Calculated properties

[DFT (PBE)] ordered Zn0.5Cd0.5O (space group P-4m2) (remark: doubtful): VRH shear modulus G = 26.57 GPa, Young's modulus (Voigt–Reuss–Hill average) = 73.72 GPa, Poisson's ratio νH in the Hill approximation = 0.387, polycrystalline P-wave velocity = 4.888 km/s, isotropic aggregate VS = 2.098 km/s, Debye temperature from elastic constants = 290.0 K